Calculations on Cs3Tl3CdCl8 (No. 166) with r²SCAN+rVV10 yield a nearest neighbours (Cd–Cl) of 2.67 Å, a nearest neighbours (Tl–Cl) of 3.18 Å and a nearest neighbours (Cs–Cl) of 3.37 Å. With DFT (r2SCAN), we obtain for La3Pt7Au2 (No. 166) a nearest neighbours (Pt–Pt) of 2.72 Å, a nearest neighbours (Pt–Au) of 2.79 Å, a nearest neighbours (La–Pt) of 3.12 Å and a nearest neighbours (La–Au) of 3.19 Å. Calculations on Mg2Ag3Zn (Cmmm) with DFT (r2SCAN) yield a nearest neighbours (Ag–Zn) of 2.68 Å and a nearest neighbours (Mg–Ag) of 2.83 Å. Calculations on AgCo2GaF8 (No. 12) with r²SCAN+U yield a nearest neighbours (Ga–F) of 1.88 Å, a nearest neighbours (Co–F) of 2.01 Å and a nearest neighbours (Ag–F) of 2.24 Å. Calculations on Sc3RuZn2 (No. 123) with DFT (r2SCAN) yield a nearest neighbours (Sc–Ru) of 2.77 Å and a nearest neighbours (Sc–Zn) of 2.89 Å. With DFT (r2SCAN), we obtain for YbPuGe2O7 (No. 5) a nearest neighbours (Ge–O) of 1.75 Å, a nearest neighbours (Yb–O) of 2.24 Å and a nearest neighbours (Pu–O) of 2.28 Å. With DFT (r2SCAN), we obtain for Zr3Mn2Cu (No. 123) a nearest neighbours (Zr–Cu) of 2.83 Å and a nearest neighbours (Zr–Mn) of 2.91 Å. With DFT (r2SCAN), we obtain for WPt6Cu (No. 123) a nearest neighbours (Pt–Pt) of 2.73 Å, a nearest neighbours (W–Pt) of 2.73 Å and a nearest neighbours (Pt–Cu) of 2.77 Å. With DFT (r2SCAN), we obtain for Er5Pd2In4 (No. 55) a nearest neighbours (Er–Pd) of 2.80 Å, a nearest neighbours (Pd–In) of 2.92 Å and a nearest neighbours (Er–In) of 3.18 Å. Calculations on Mg3NiPt12 (No. 123) with DFT (r2SCAN) yield a nearest neighbours (Ni–Pt) of 2.72 Å, a nearest neighbours (Pt–Pt) of 2.72 Å and a nearest neighbours (Mg–Pt) of 2.76 Å. With r²SCAN+U, we obtain for GaHfMoO6 (No. 102) a nearest neighbours (Mo–O) of 1.93 Å, a nearest neighbours (Ga–O) of 1.96 Å and a nearest neighbours (Hf–O) of 2.05 Å. Calculations on Sr2(PO4)Cl (Pbcm) with DFT (r2SCAN) yield a nearest neighbours (P–O) of 1.54 Å, a nearest neighbours (Sr–O) of 2.54 Å and a nearest neighbours (Sr–Cl) of 2.93 Å. Calculations on C19H13N3 (No. 2) with r²SCAN+rVV10 yield a nearest neighbours (C–H) of 1.08 Å, a nearest neighbours (C–C) of 1.22 Å, a nearest neighbours (N–N) of 1.30 Å and a nearest neighbours (C–N) of 1.34 Å. Calculations on Y2FeNi2 (No. 71) with DFT (r2SCAN) yield a nearest neighbours (Fe–Ni) of 2.40 Å and a nearest neighbours (Y–Ni) of 2.89 Å. Calculations on RbVH2Cl8 (P-1) with r²SCAN+rVV10 yield a nearest neighbours (H–Cl) of 1.31 Å, a nearest neighbours (V–Cl) of 2.24 Å and a nearest neighbours (Rb–Cl) of 3.46 Å. Calculations on RbTlCo2Br8 (No. 2) with r²SCAN+U+rVV10 yield a nearest neighbours (Co–Br) of 2.31 Å, a nearest neighbours (Tl–Br) of 3.26 Å and a nearest neighbours (Rb–Br) of 3.56 Å. Calculations on C8H9N3O2 (P-1) with r²SCAN+rVV10 yield a nearest neighbours (C–H) of 1.08 Å, a nearest neighbours (C–N) of 1.29 Å and a nearest neighbours (C–O) of 1.33 Å. Calculations on Bi3AsTe2 (No. 15) with r²SCAN+rVV10 yield a nearest neighbours (Bi–As) of 2.94 Å and a nearest neighbours (Bi–Te) of 3.11 Å. Calculations on Sr2PdRhO6 (No. 12) with DFT (r2SCAN) yield a nearest neighbours (Rh–O) of 1.97 Å, a nearest neighbours (Pd–O) of 2.04 Å and a nearest neighbours (Sr–O) of 2.40 Å. With DFT (r2SCAN), we obtain for YNi2Sn3 (No. 139) a nearest neighbours (Ni–Sn) of 2.47 Å and a nearest neighbours (Y–Ni) of 3.17 Å. With DFT (r2SCAN), we obtain for Hf3RuCu2 (P4/mmm) a nearest neighbours (Hf–Cu) of 2.78 Å and a nearest neighbours (Hf–Ru) of 2.79 Å. Calculations on V5Rh6Si (No. 71) with DFT (r2SCAN) yield a nearest neighbours (Rh–Si) of 2.47 Å, a nearest neighbours (V–Rh) of 2.51 Å and a nearest neighbours (V–V) of 2.60 Å. With DFT (r2SCAN), we obtain for Ce2RuZn4 (P4/nmm) a nearest neighbours (Zn–Zn) of 2.51 Å, a nearest neighbours (Ce–Ru) of 2.58 Å and a nearest neighbours (Ce–Zn) of 3.03 Å. With r²SCAN+rVV10, we obtain for CsSnPS4 (No. 62) a nearest neighbours (P–S) of 2.01 Å, a nearest neighbours (Sn–S) of 2.69 Å and a nearest neighbours (Cs–S) of 3.43 Å. With r²SCAN+U, we obtain for mullite-type NdMn2O5 a nearest neighbours (Mn–O) of 1.88 Å and a nearest neighbours (Nd–O) of 2.39 Å. Calculations on C28H26N4NiO10 (No. 2) with r²SCAN+rVV10 yield a nearest neighbours (H–O) of 0.97 Å, a nearest neighbours (N–H) of 1.01 Å, a nearest neighbours (H–C) of 1.08 Å, a nearest neighbours (C–O) of 1.21 Å, a nearest neighbours (N–C) of 1.33 Å and a nearest neighbours (C–C) of 1.38 Å. Calculations on ScNbRh6 (No. 187) with DFT (r2SCAN) yield a nearest neighbours (Rh–Rh) of 2.71 Å, a nearest neighbours (Nb–Rh) of 2.73 Å and a nearest neighbours (Sc–Rh) of 2.74 Å. With DFT (r2SCAN), we obtain for SrNiAgGe2 (No. 119) a nearest neighbours (Ag–Ge) of 2.52 Å, a nearest neighbours (Ni–Ge) of 2.52 Å and a nearest neighbours (Sr–Ge) of 3.34 Å. Calculations on Ce2PaS6 (No. 71) with DFT (r2SCAN) yield a nearest neighbours (Pa–S) of 2.75 Å and a nearest neighbours (Ce–S) of 2.87 Å. Calculations on SrCaCu(PO4)2 (No. 2) with r²SCAN+U yield a nearest neighbours (P–O) of 1.51 Å, a nearest neighbours (Cu–O) of 1.93 Å, a nearest neighbours (Ca–O) of 2.27 Å and a nearest neighbours (Sr–O) of 2.50 Å. Calculations on C20H24CdCl2N4O10 (No. 2) with r²SCAN+rVV10 yield a nearest neighbours (H–C) of 1.08 Å, a nearest neighbours (C–O) of 1.27 Å, a nearest neighbours (N–C) of 1.32 Å, a nearest neighbours (O–Cl) of 1.44 Å and a nearest neighbours (Cd–O) of 2.23 Å. With r²SCAN+rVV10, we obtain for K6RaBr8 (No. 225) a nearest neighbours (Ra–Br) of 3.26 Å and a nearest neighbours (K–Br) of 3.30 Å.